Calculated properties

[r²SCAN+rVV10 on r²SCAN geometries] Cu (Fm-3m), cleavage through a sheet of Ta on Cu sites in the (100) plane, 3.92 Ta per nm² or 1 per 4 primitive cells of the plane, neutral cell, cut between atomic planes 1.79 Å apart (remark: not checked against measurements): change in rigid work of separation per Ta atom relative to the pure crystal = 0.69 eV, peak cohesive stress in unrelaxed cleavage, approximated by the stress at r2SCAN's peak-stress opening = 27.3 GPa, relative change in maximum cleavage stress with respect to the pristine crystal, estimated at the separation where the r²SCAN traction peaks = 8.1 %